TaTcC2 (space group Imm2, no. 44)
functional: DFT-r2SCAN
magnetization M: 0.00 μB/atom

BeSiP2 (space group R32)
functional: DFT-HSE06
magnetization M: 0.00 μB/atom